Computed values

With optB88-vdW, we obtain for CaAu2Si (space group R-3m) a density of electronic states g(E) within roughly 0.2 eV on either side of the Fermi level of 0.391 states/eV per atom and a mean Fermi velocity ⟨v_F⟩ of 7.900 10⁵ m/s.

With PBEsol, we obtain for titanium cobalt antimonide (space group No. 129) a density of electronic states g(E) within roughly 0.2 eV on either side of the Fermi level of 0.491 states/eV per atom, a modulus of rigidity (Hill average) of 58.72 GPa, a Hill-averaged Young's modulus of 155.2 GPa, a C11 of 210.4 GPa, a C12 of 102.1 GPa and a C13 of 103.0 GPa. In experiments on TiCoSb (half-Heusler, F-43m), the Young's modulus is 196 GPa (polycrystal, PEM).

With PBEsol, we obtain for Rh3Si (space group No. 123) a density of electronic states g(E) within roughly 0.2 eV on either side of the Fermi level of 1.333 states/eV per atom, a mean Fermi velocity ⟨v_F⟩ of 2.679 10⁵ m/s, an electron spin polarization in an energy window around E_F of -15.25 %, a modulus of rigidity (Hill average) of 107.5 GPa, a Hill-averaged Young's modulus of 282.5 GPa and a C11 of 400.8 GPa.

Calculations on Hf2MoAg (space group Fm-3m) with HSE06 yield a density of electronic states g(E) within roughly 0.2 eV on either side of the Fermi level of 0.560 states/eV per atom and a mean Fermi velocity ⟨v_F⟩ of 5.355 10⁵ m/s.

Calculations on Zr2TiCu (space group No. 123) with WC+SOC yield a density of electronic states g(E) within roughly 0.2 eV on either side of the Fermi level of 0.828 states/eV per atom and a mean Fermi velocity ⟨v_F⟩ of 2.904 10⁵ m/s.

With PBEsol+SOC, we obtain for CuPdZnGa (space group No. 216) a density of electronic states g(E) within roughly 0.2 eV on either side of the Fermi level of 0.282 states/eV per atom and a mean Fermi velocity ⟨v_F⟩ of 11.48 10⁵ m/s.

Calculations on MgPtPdSi (space group No. 47) (fixed MgPtPdGe cell) with optB88-vdW yield a density of electronic states g(E) within roughly 0.2 eV on either side of the Fermi level of 0.465 states/eV per atom and a mean Fermi velocity ⟨v_F⟩ of 6.187 10⁵ m/s.

With vdW-DF-C09, we obtain for HfCu4Au (space group No. 216) (fixed HfNi4Au cell) a density of electronic states g(E) within roughly 0.2 eV on either side of the Fermi level of 0.520 states/eV per atom.

With r2SCAN, we obtain for PdCo8 (space group No. 139) (+1% equibiaxial strain in (001)) a density of electronic states g(E) within roughly 0.2 eV on either side of the Fermi level of 0.722 states/eV per atom, an electron spin polarization in an energy window around E_F of -63.32 %, a highest spin moment of any atom of 1.986 Bohr magnetons, a strain energy E_s of 1.389 meV/atom and an average in-plane normal stress (+ tensile, − compressive) of 1.870 GPa.

With PBEsol, we obtain for Ti3N (space group No. 182) (remark: doubtful: the average over energy may be far from the value at the Fermi level itself, and can even change the other way) a density of electronic states g(E) within roughly 0.2 eV on either side of the Fermi level of 0.580 states/eV per atom.

Calculations on Nb5Mo (space group No. 65) (-1.2% [010] uniaxial strain) with r²SCAN+SOC yield a density of electronic states g(E) within roughly 0.2 eV on either side of the Fermi level of 1.217 states/eV per atom.

Calculations on NiPt4Al5 (space group No. 123) with LAK yield a density of electronic states g(E) within roughly 0.2 eV on either side of the Fermi level of 0.343 states/eV per atom.

Calculations on Hf3VP4 (space group No. 156) with PBEsol yield a density of electronic states g(E) within roughly 0.2 eV on either side of the Fermi level of 0.568 states/eV per atom and an electron spin polarization in an energy window around E_F of 15.51 %.

With revTPSS, we obtain for Sr3InO (space group No. 221) (+2% equibiaxial strain in (001)) a density of electronic states g(E) within roughly 0.2 eV on either side of the Fermi level of 0.865 states/eV per atom, a strain energy E_s of 1.337 meV/atom and an average in-plane normal stress (+ tensile, − compressive) of 0.604 GPa.

Calculations on Rh2CuGe (space group No. 123) with PBEsol yield a density of electronic states g(E) within roughly 0.2 eV on either side of the Fermi level of 0.670 states/eV per atom, a mean Fermi velocity ⟨v_F⟩ of 2.760 10⁵ m/s, a modulus of rigidity (Hill average) of 71.43 GPa, a Hill-averaged Young's modulus of 193.9 GPa, a C11 of 364.6 GPa and a C12 of 121.9 GPa.

Calculations on ZrTiNSe (space group R3m) with rMS-RPBEl yield a density of electronic states g(E) within roughly 0.2 eV on either side of the Fermi level of 0.564 states/eV per atom and a mean Fermi velocity ⟨v_F⟩ of 4.066 10⁵ m/s.

With PBEsol+SOC, we obtain for ZrTa5Pt2 (space group No. 115) a density of electronic states g(E) within roughly 0.2 eV on either side of the Fermi level of 0.726 states/eV per atom.

With rVV10, we obtain for 3R-tantalum disulphide (-3% [0001] uniaxial strain) a density of electronic states g(E) within roughly 0.2 eV on either side of the Fermi level of 0.830 states/eV per atom, a mean Fermi velocity ⟨v_F⟩ of 2.493 10⁵ m/s, a strain energy E_s of 3.547 meV/atom and a σ (uniaxial, tension positive) of -2.029 GPa.

With rev-vdW-DF2, we obtain for La4Al4SeS (space group No. 12) a density of electronic states g(E) within roughly 0.2 eV on either side of the Fermi level of 0.425 states/eV per atom.

With rVV10, we obtain for Ti2Hg (space group No. 139) a density of electronic states g(E) within roughly 0.2 eV on either side of the Fermi level of 0.923 states/eV per atom and a mean Fermi velocity ⟨v_F⟩ of 2.436 10⁵ m/s.

With TM, we obtain for Zr4CN3 (space group No. 221) a density of electronic states g(E) within roughly 0.2 eV on either side of the Fermi level of 0.290 states/eV per atom.

With r²SCAN+SOC, we obtain for palladium(II) hexafluoropalladate(IV) (space group No. 167) (strained +1.8% in shear between [1-100] and [11-20]) a density of electronic states g(E) within roughly 0.2 eV on either side of the Fermi level of 0.559 states/eV per atom.

With PBEsol+SOC, we obtain for CrSn4 (space group No. 229) a density of electronic states g(E) within roughly 0.2 eV on either side of the Fermi level of 0.624 states/eV per atom, a highest spin moment of any atom of 2.692 Bohr magnetons and a maximum magnitude of the site-projected orbital moment of 0.008 Bohr magnetons.

With LAK, we obtain for In4AsSb3 (space group No. 156) a density of electronic states g(E) within roughly 0.2 eV on either side of the Fermi level of 0.024 states/eV per atom.

Calculations on Cd2Al (space group No. 189) with HSE06 (remark: doubtful: differences from other cells or methods may come from unequal k-meshes, smearings or other settings) yield a density of electronic states g(E) within roughly 0.2 eV on either side of the Fermi level of 0.256 states/eV per atom.

With r²SCAN+rVV10, we obtain for Ti2W3 (space group No. 166) a density of electronic states g(E) within roughly 0.2 eV on either side of the Fermi level of 1.064 states/eV per atom.

With LDA, we obtain for Zn3BN3 (space group No. 123) a density of electronic states g(E) within roughly 0.2 eV on either side of the Fermi level of 0.070 states/eV per atom.

Calculations on Ta2CN (space group P3m1) (-2% biaxial strain in the (0001) plane) with r2SCAN yield a density of electronic states g(E) within roughly 0.2 eV on either side of the Fermi level of 0.535 states/eV per atom, a mean Fermi velocity ⟨v_F⟩ of 3.789 10⁵ m/s, a strain energy E_s of 10.75 meV/atom and an average in-plane normal stress (+ tensile, − compressive) of -6.493 GPa.

With HSE06, we obtain for LaAuGa6 (space group P4/mmm) (at 20 GPa) a density of electronic states g(E) within roughly 0.2 eV on either side of the Fermi level of 0.164 states/eV per atom.

With r²SCAN-L, we obtain for D022 NbPd3 (-0.5% equibiaxial strain in (110)) a density of electronic states g(E) within roughly 0.2 eV on either side of the Fermi level of 0.504 states/eV per atom, a mean Fermi velocity ⟨v_F⟩ of 4.406 10⁵ m/s, a strain energy E_s of 0.894 meV/atom and an average in-plane normal stress (+ tensile, − compressive) of -1.814 GPa.

With r²SCAN+SOC, we obtain for ZrPt2Cu (space group No. 139) (fixed TiPt2Cu cell) a density of electronic states g(E) within roughly 0.2 eV on either side of the Fermi level of 0.343 states/eV per atom and a mean Fermi velocity ⟨v_F⟩ of 6.053 10⁵ m/s.

With vdW-DF2, we obtain for RhPtAs (space group F-43m) a density of electronic states g(E) within roughly 0.2 eV on either side of the Fermi level of 0.798 states/eV per atom and a mean Fermi velocity ⟨v_F⟩ of 2.921 10⁵ m/s.